- PtAl2 (Fm-3m), fluorite-type structure, in shear on (111) along [11-2], other stresses relaxed: DFT (r2SCAN) (remark: past the first instability in r2SCAN) interatomic distance of the Al-Al neighbours stretched most by the load at 35% strain in shear 3.838 Å